{"formula": "clean monoclinic HfO2(001) surface", "case": "surface Hf atom (bonded to 6 O; 0.8 Å below the adsorbate-free surface's top heavy atom) beside intact adsorbed HCOOH, coverage 0.95 per nm²", "xc": "r2SCAN+rVV10", "remark": "the surface is metastable, as it has a lower form; at best metastable, as a reacted form is lower; a bond of the surface opens", "minimum Hf–O bond length [Å]": 2.03, "longest Hf-O bond distance [Å]": 2.22}